Crystal  Case  Functional  Remark  Result
TiN(111), with a full layer of NH in the places of the next N  surface N atom (bonded to H and 3 Ti, and to Zr of the adsorbate; 0.1 Å above the adsorbate-free surface's top heavy atom; one of 2 alike) beside the adsorbed product of the step N-H* + Zr(NMe2)4 → N-Zr(NMe2)3* + HNMe2, coverage 1.08 per nm²  r²SCAN ΔSCF on r²SCAN+rVV10 geometries  its lab check passed, but had no case like this; an idealized termination; the product may have lower forms  core-level N 1s binding energy (from the Fermi level, calibrated to one measured line) 396.90 eV; core-level N 1s binding-energy shift (relative to the substrate's own line) -0.32 eV; initial-state part of the N 1s shift (relative to the substrate's own line) -0.82 eV; final-state (screening) part of the N 1s shift (relative to the substrate's own line) 0.50 eV
bare Ru(0001)  band of the Ti-Cl stretch of Cl bonded to Ti (mixed with the symmetric Ru-Ti stretch of Ti bonded to Cl and three Ru; one mode per cell) at the reacting site after the step TiCl2* → TiCl* + Cl* (earlier: TiCl4 dissociates at its bond to Cl, then the fragment gives Cl to the face), 1.0 nm² cell  rev-vdW-DF2  the product may have lower forms  mean length of the stretching bonds 2.244 Å
bimolecular gas-phase abstraction step CH3 + SiH(CH3)3 → CH4 + Si(CH3)3  -  PBE0-D3(BJ)//ωB97X-D3(BJ)  the same calculation in ωB97M-V missed its lab check on activation energies  activation enthalpy at 298 K (from separated reactants, doublet path) 20.1 kJ/mol
α-cristobalite SiO2(101) with 4.9 single silanols per nm²  O atom (in C12H14O3Y; bonded to 2 O) of the adsorbed product of the step O-Y(MeCp)2* + O3 → O-Y(MeCp)(MeCpO3)* (earlier: Y(MeCp)3 binds at O-H and loses MeCp as MeCpH), coverage 0.61 per nm²  r²SCAN+rVV10  the product may have lower forms  shortest bond length O-O 1.43 Å; longest bond length O-O 1.44 Å; height above the adsorbate-free surface's top heavy atom 2.3 Å